Calculated properties

Crystal, Space group, Functional, Remark, Result
Ca₈PdGa₂, "C2/m, #12", DFT (r2SCAN), -, Ca 3d contribution to N(EF) in states per eV per Ca atom 0.56; Pd 4d contribution to N(EF) in states per eV per Pd atom 0.066; Ga 4s contribution to N(EF) in states per eV per Ga atom 0.020; Ga 4p contribution to N(EF) in states per eV per Ga atom 0.74
LiNdSn₂, "Cmcm, #63", DFT (r2SCAN), -, N(EF) including spin-orbit coupling 0.25 per eV per atom
Sr₂NiPdAl₄, "Amm2, #38", DFT (r2SCAN), -, R at λ = 450 nm 42 %; R at λ = 550 nm 41 %; R at λ = 633 nm 51 %; R at λ = 650 nm 53 %
YZrMn₄Ge₄, "P4/mmm, #123", DFT (r2SCAN), -, plasma frequency 2.03 eV; rms band velocity at the Fermi level 2.32 ×10⁵ m/s; ρ·λ 30.1 ×10⁻¹⁶ Ω m²; minimum unscreened plasma frequency 1.80 eV; largest principal value of ωp 2.14 eV; ρλ product along the best axis 26.5 ×10⁻¹⁶ Ω m²
LaIrIn₄Ga, "P4/mmm, #123", DFT (r2SCAN), -, In NQCC (absolute value) 434 MHz; max. NQR freq. (In) 71.1 MHz; Vzz(Ga) 4.76 ×10²¹ V/m²; gallium electric field gradient (EFG) asymmetry parameter 0.00; Ga NQCC (absolute value) 19.7 MHz; max. NQR freq. (Ga) 9.85 MHz
Ba₂ZnRhO₆, "Fm3̄m, #225", DFT (r2SCAN), -, Vzz(Ba) 0.64 ×10²¹ V/m²; barium electric field gradient (EFG) asymmetry parameter 0.00; Ba NQCC (absolute value) 3.64 MHz; max. NQR freq. (Ba) 1.82 MHz; Vzz(Zn) -0.058 ×10²¹ V/m²; zinc electric field gradient (EFG) asymmetry parameter 0.00
TiWC₂, "R3̄m, #166", DFT (r2SCAN), -, N(EF) including spin-orbit coupling 0.29 per eV per atom; E_coh (SOC) 7.35 eV/atom
PtZnAl₂, "Cmcm, #63", DFT (r2SCAN), -, N(EF) including spin-orbit coupling 0.22 per eV per atom; E_coh (SOC) 4.04 eV/atom
C₁₀H₅FO₃, "P1̄, #2", r2SCAN+rVV10, -, occupation n_2p per F atom 5.3; band center ε_2p − E_VBM of occupied F states -5.67 eV
C₁₆H₃₆Ag₂N₄O₅, "C2, #5", r2SCAN+rVV10, -, distance between the nearest oxygen and hydrogen atoms 0.98 Å; distance between the nearest nitrogen and hydrogen atoms 1.02 Å; distance between the nearest carbon and hydrogen atoms 1.09 Å; distance between the nearest carbon and oxygen atoms 1.26 Å; distance between the nearest silver and nitrogen atoms 2.17 Å
CuMg₁₄NiO₁₆, "P4/mmm, #123", r2SCAN+U, -, DOS effective mass md* of the conduction band 4.9 mₑ; effective density of states in the conduction band at 300 K 2.7e+20 cm^-3; spacing of the two lowest conduction bands in the spin channel of the CBM 2.38 eV; mh 5.6 mₑ; valence-band density-of-states effective mass 6.0 mₑ; effective DOS Nv (T = 300 K) 3.7e+20 cm^-3
beta-TiFeH, "Pmma, #51", DFT (r2SCAN), -, average spin moment ms per Fe site including the moments it induces 0.99 μ_B
Ca₃Pd₇Al₂, "R3̄m, #166", DFT (r2SCAN), -, imaginary part of the dielectric constant due to interband transitions at 3 eV 8.4; imaginary part of the dielectric constant due to interband transitions at 5 eV 4.8
Pd₃Pt₅, "P4/mmm, #123", DFT (r2SCAN), -, imaginary part of the dielectric constant due to interband transitions at 3 eV 11; imaginary part of the dielectric constant due to interband transitions at 5 eV 4.3
La5InTe8, I-4, r2SCAN+rVV10, -, avg. Bader vol. (La) 23.2 Å^3; avg. Bader vol. (In) 26.4 Å^3; avg. Bader vol. (Te) 39.3 Å^3
Pd₈Sn₂Se, "C2/m, #12", DFT (r2SCAN), -, ε1 at 633 nm -5.9; absorptive part ε2 of the complex permittivity for 633 nm light 20
TiFe₄Al, "F4̄3m, #216", DFT (r2SCAN), -, average QTAIM charge of Ti 1.31 e; average QTAIM charge of Fe -0.58 e; average QTAIM charge of Al 1.02 e
ordered Mg₀.₅Zn₀.₅Ir, "C2/m, #12", DFT (r2SCAN), "metallic, and in good metals electrons carry most of the heat", bulk/shear modulus ratio 2.27; longitudinal sound velocity 4.63 km s⁻¹; transverse sound velocity 2.44 km s⁻¹; vm 2.73 km s⁻¹; TD 333 K; amorphous limit of the lattice thermal conductivity 0.89 W/mK
YNiZn₄, "P6̄m2, #187", DFT (r2SCAN), -, average volume per atom 15.8 Å3/atom
V₃Mo₃Al₂, "R32, #155", DFT (r2SCAN), -, g(EF) 0.66 per eV per atom
IrAu2Zn3, Cmmm, DFT (r2SCAN), -, g(EF) 0.24 per eV per atom
Na₃Ca₂PaSe₆, "C2/m, #12", r2SCAN+rVV10, -, average volume per atom 25.6 Å3/atom
Zn₂SnSe₄, "I4̄2m, #121", r2SCAN+rVV10, -, shear modulus G 23.0 GPa; Young's modulus (Y) 58.0 GPa; Poisson's ratio ν 0.26; crystallographic density Dx 5.32 g/cm^3; inverse volume compressibility 40.2 GPa; A^U 1.0
Zr₃N, "R3̄c, #167", DFT (r2SCAN), -, ε1 at 633 nm 1.1; absorptive part ε2 of the complex permittivity for 633 nm light 22